Computed values

Calculations on AlW₂MoO₈ in P2/c, #13 with HSE yield a computed bandgap of 1.6 eV.
Calculations on In₃Sb in Pmmm, #47 with r2SCAN+rVV10 yield a Sb 5p orbital occupancy per atom of 3.2 and a centroid of the occupied Sb 5p PDOS (EF = 0) of -2.91 eV.
Calculations on Pd7GaGe2 in I4/mmm with r²SCAN yield a Ge quadrupolar coupling magnitude of 4.24 MHz and a Ge NQR frequency ν_NQR (highest line) of 0.707 MHz.
Calculations on TmMo₂O₇F in P2/c, #13 with r²SCAN (remark: 4f levels left out) yield a convex hull distance ΔE_hull of 0.0 meV atom⁻¹ and a density of 5.28 g cm⁻³.
Calculations on Rb₃TiCl₆ in P1̄, #2 with r2SCAN+U+rVV10 yield an atomic volume of 31 Å³ per atom.
Calculations on Mn₃CoRu₂As₃ in Amm2, #38 with r²SCAN yield a plasma frequency of 2.62 eV, a r.m.s. Fermi speed of 3.19 ×10⁵ m/s, a ρ0λ product of 25.0 ×10⁻¹⁶ Ω m², an ωp,min of 2.01 eV, a max. plasma freq. of 3.36 eV and a product of resistivity and electron mean free path along the most favourable axis of 16.4 ×10⁻¹⁶ Ω m².
With r²SCAN, we obtain for Pa(SeO₃)₂F in C2/c, #15 an electron band mass of 22.00 m₀.
Calculations on Ti₂Ni₂AlBi in I4̄2d, #122 with r²SCAN yield a K/μ of 1.74, a longitudinal sound velocity of 5.54 km s⁻¹, a transverse acoustic velocity of 3.16 km s⁻¹, a vm of 3.51 km s⁻¹, a θD of 408 K and a minimal lattice thermal conductivity (k_min) of 1.0 W/m·K.
Calculations on Rb₂Cu₂MnCl₆ in C2/m, #12 with r2SCAN+U+rVV10 shifted to the HSE06 gap yield an energy at which direct absorption first reaches 1 per micrometre of 3.77 eV, a computed offset of the absorption onset above the band gap of 0.21 eV, an energy at which direct absorption first reaches 10 per micrometre of 4.40 eV, an optical absorption coefficient for vertical transitions at a wavelength of 589 nm of 0.00 per μm and an ideal solar cell efficiency for a 0.5 μm thick absorber with direct absorption only of 0.4 %.
Calculations on Cs₂ScPu₃O₁₂ in C2/m, #12 with r2SCAN+U yield an atomic volume of 18 Å³ per atom.
Calculations on K4TiS4 in P42/nmc with r2SCAN+rVV10 yield an electron band mass of 8.00 m₀.
Calculations on LuNi₄Au in F4̄3m, #216 with r²SCAN yield an avg. Bader vol. (Lu) of 12.6 Å^3, an avg. Bader vol. (Ni) of 12.1 Å^3 and an avg. Bader vol. (Au) of 19.5 Å^3.